DFT (PBEsol) gives In₂GeO₂ [I4/mmm] a density of states within about 0.2 eV of the Fermi energy of 0.415 states/eV per atom.